DFT results

Crystal & Space group & System & Method & Remark & Result \\
\hline
Cd5STe4 & Imm2 & (100) surface, 9.0 Å film & WC & doubtful: it includes the strain energy of another functional's geometry & surface energy 0.34 J/m2 \\
Pd$_{14}$FeNb & P4/mmm, No. 123 & $\mathrm{Co_{Pd}}$ (site 4 of 5), substituted fraction x = 1/28 & DFT (PBEsol) & - & lattice constant a 5.485 Å; lattice constant c 7.672 Å; mean distance from the doped site to its 12 nearest neighbours 2.668 Å; change in volume per atom -0.777 % \\